DFT results

- La2PTe in P4/mmm: PET-OMAD-S (machine-learned potential) bulk modulus 66 GPa
- fcc copper, +0.8% biaxial strain in the (001) plane: DFT (PBEsol) resistivity at 300 K 1.7 μΩ cm [measured: unstrained Cu (Fm-3m): resistivity = 1.673 μΩ cm (DC)]
- α-zirconium in P63/mmc, No. 194: r2SCAN meta-GGA resistivity at 300 K 42.0 μΩ cm [measured: resistivity = 40.5 μΩ cm (hexagonal, 273 K, large crystals, mean value)]
- zinc-blende GaP in F-43m, at 1 GPa: MS2 electron effective mass 0.33 m_e [measured: GaP (F-43m): electron mass = 0.25 m_e (n-type, cyclotron mass, B along [100], pulsed-field cyclotron resonance)]
- L12 TiPd3 in Pm-3m, No. 221: DFT (PBE) mean Fermi velocity 2.399 10⁵ m/s
- trigonal ordered Ga0.5Al0.5P0.5Sb0.5 in P3m1, No. 156: PET-OMAD-S (machine-learned potential) shear modulus (Hill average) 31.84 GPa, Young's modulus (Hill average) 81.78 GPa, elastic constant C11 109.4 GPa, elastic constant C12 46.28 GPa, elastic constant C13 32.11 GPa, elastic constant C33 128.5 GPa
- tetragonal platinum(II) sulfide (PtS) in P42/mmc, No. 131, at 5 GPa: DFT (PBEsol) bulk modulus 172 GPa
- trigonal YScAlN3 in P3m1, No. 156: DFT (PBEsol) formation energy -1.63 eV/atom